DFT results

HSE06 predicts that the Al_Ga-Zr_Ga complex in monoclinic gallium oxide has a binding energy Eb for Fermi level at the host's own trapped hole's level (positive means attraction) of 0.03 eV, a binding energy Eb for Fermi energy at mid-gap (positive means attraction) of 0.03 eV, a binding energy Eb for Fermi energy at the conduction band edge (positive means attraction) of 0.03 eV and a binding energy Eb for neutral defects (positive means attraction) of 0.03 eV.
r2SCAN gives the (0 1 0) surface plane of La2SnS5 (lanthanum tin sulfide) (space group Pbam) (S termination above La) an out-of-plane displacement of outer sulfur atoms (positive away from the slab centre) of 0.09 Å.
r2SCAN+rVV10 with HSE06 band edges predicts that Zr_Y in Y4GeTe4 (space group C2/m) (site 4i at 0.41 0 0.09, in the growth that favours it most) has a formation energy with the Fermi level at midgap of 0.64 eV.
r2SCAN with HSE06 band edges predicts that V_Ba in Ba6SnNb4O18 (barium tin niobium oxide) (space group R-3m) (site 6c at 0 0 0.36, in the growth that favours it most) (remark: further charges may be stable) has a formation energy in the +2 charge state with the Fermi level at the valence band maximum of 2.73 eV, a formation energy in the 0 charge state with the Fermi level at the valence band maximum of 4.49 eV and a formation energy in the -2 charge state with the Fermi level at the valence band maximum of 5.65 eV.
r2SCAN+rVV10 predicts that neutral V_Te in Zr2Te3 (zirconium telluride) (space group R-3) (Te-rich) has a formation energy before geometry optimization of 4.10 eV and a variation of the total magnetic moment of 0.0 Bohr magnetons.
r2SCAN predicts that the (10-10) surface of Fe3GaGe2 (space group P6/mmm) (ending in half a plane of FeGa over Ge) has a specific surface energy of 1.63 J m⁻².
r2SCAN with HSE06 band edges gives Ag vacancy in AgGaSiS4 (space group I-4) (in the growth that favours it most) (remark: further charges may be stable) a formation energy in the +1 charge state with the Fermi level at the valence band maximum of 1.41 eV, a formation energy in the 0 charge state with the Fermi level at the valence band maximum of 1.25 eV and a formation energy in the -1 charge state with the Fermi level at the valence band maximum of 1.54 eV.
r2SCAN predicts that neutral V_Pt in intermetallic WFe4Pt5 (space group P4/mmm) (site 2h at 0.5 0.5 0.3, Pt-rich) has a formation enthalpy of 2.24 eV.
HSE06 gives the N_C-H_i complex in cubic diamond (carbon) (remark: shallow levels aren't counted) a most positive stable net charge of 1 e and a lowest stable charge state of 0 e.
r2SCAN with HSE06 band edges gives V_F in IrF3 (iridium trifluoride) (space group R-3c) (remark: further charges may be stable) an emission linewidth at 300 K for hole capture by the -1 charge state of 0.24 eV.
r2SCAN with HSE06 band edges predicts that Zr on Y's site in YOF (space group Pnma) (in the growth that favours it most) (remark: further charges may be stable) has a formation energy with the Fermi level at midgap of -0.48 eV.
HSE06 gives the (2 1 0) surface plane of CdZn3Se4 (cadmium zinc selenide) (space group P-43m) (a half-occupied layer of Zn termination above Se, Zn (out of CdZn) and Se, from the bulk band edges) an EA of 3.94 eV.
r2SCAN with HSE06 band edges gives Sn_Sb in bytízite (Cu3SbSe3) (in the growth that favours it most) a formation energy in the 0 charge state with the Fermi level at the valence band maximum of 1.07 eV and a formation energy in the -1 charge state with the Fermi level at the valence band maximum of 1.10 eV.
r2SCAN gives neutral V_Eu in double perovskite Eu2HoTaO6 (Eu-rich) a formation energy before geometry optimization of 3.92 eV and a change of net moment without the 4f moments of Ho of 6.90 μB.
r2SCAN with HSE06 band edges predicts that Cl on O's site in InVO4 (space group Cmcm) (site 8f at 0 0.25 0.05) (remark: further charges may be stable) has a zero-phonon line energy E_ZPL for capture of a hole by the defect with charge 0 of 3.07 eV, a Franck–Condon shift for hole capture at charge 0 of 0.95 eV, an average phonon energy ⟨ħω⟩ for hole trapping at a defect of charge 0 of 72 meV, a lower bound on the Huang–Rhys factor S for hole capture in charge state 0 of 13.2, a classical hole capture barrier from the configuration coordinate diagram (initial charge 0) of 1.19 eV and an emission maximum assuming radiative hole capture by a center of charge 0 of 2.12 eV.
r2SCAN with HSE06 band edges gives F on O's site in Sr2CuO2Br (space group R-3m) a donor level (+1/0) above Ev of 2.95 eV, a donor level (+1/0) below Ec of 1.24 eV, an acceptor level (0/-1) above Ev of 3.26 eV and an acceptor level (0/-1) below Ec of 0.93 eV.